Simulation summary

crystal  space group  system  functional  remark  result
triclinic In6P3As2Sb  P1, no. 1  neutral interstitial As, cell size N_atoms = 24  DFT-PBEsol  -  maximum displacement of a host atom from its unrelaxed position 0.933 Å
tetragonal BiCuSeO (100) surface  P4/nmm, no. 129  film thickness 3.9 Å  DFT (LDA)  -  valence band maximum below the vacuum level 3.98 eV
orthorhombic IrCoCu2Al4  Cmm2, no. 35  substitutional Ni on the Co site, 1 in every 4 substituted  RPBE  -  DOS within ~0.4 eV of E_F 0.175 states/eV per atom
monoclinic GaAl3As3Sb  Cm, no. 8  -  PET-OMAD-S (machine-learned potential)  -  bulk modulus B_0 62 GPa
orthorhombic Hg2ZnTe3  Imm2, no. 44  substitutional Bi on the Te site (next to 2 Hg and 2 Zn), 16.7% Bi-doped  PW91  -  theoretical HOMO-LUMO energy gap ΔE_HL 0.000 eV
MgZnSSe  P3m1  (11-20) surface, 10.0 Å film  WC  -  electron affinity (EA) 3.62 eV
cubic Cd4Se3S  P-43m, no. 215  -  WC  doubtful: it includes the strain energy of another functional's geometry  ΔE_mix vs. F-43m CdS and F-43m CdSe 4.063 meV/atom
rock-salt ScN  Fm-3m  neutral Li interstitial, 32-atom cell  DFT (r2SCAN)  -  maximum displacement of a host atom from its unrelaxed position 0.201 Å